1. tetragonal Cs3TlCd2Ti2O8 in #81: BEEF-vdW electron effective mass 0.73 m0
2. monoclinic MgSn4ZnO6 in #8, freestanding sheet, 1 layer: LDA electron effective mass 0.94 m0
3. triclinic Pb2CdS2Se in #1: r2SCAN+rVV10 electron effective mass 0.23 m0
4. tetragonal CsI2F in #123: HSE06 electron effective mass 0.35 m0
5. trigonal CaZnO2 in #152: PBEsol+D3(BJ) electron effective mass 0.37 m0
6. orthorhombic Pb4SnS3Se2 in #44: r²SCAN (remark: doubtful) electron effective mass 0.14 m0
7. PbCdHg2Se4 in I-42m: LDA electron effective mass 0.21 m0
8. Al3As2Sb in Pmn21: r2SCAN+rVV10 electron effective mass 0.33 m0
9. rhombohedral WSTe in #160, freestanding sheet, 2 layers: HISS electron effective mass 0.51 m0
10. monoclinic CuCdGaS3 in #8: HSE06 electron effective mass 0.18 m0
11. Na2ScSbSe4 in P2/m: PBEsol (remark: doubtful) electron effective mass 0.21 m0
12. trigonal Al2BPAs2 in #156: HSE06 electron effective mass 0.20 m0
13. Ga2SiTe in I-42d: HSE06 (remark: doubtful) electron effective mass 0.17 m0
14. monoclinic SnGeS3 in #14, freestanding sheet, 2 layers: r²SCAN electron effective mass 0.71 m0
15. orthorhombic InGa2P2Sb in #44: HLE16 electron effective mass 0.06 m0
16. gamma-InSe in R3m, sheet, 2 layers: SCAN+rVV10 electron effective mass 0.17 m0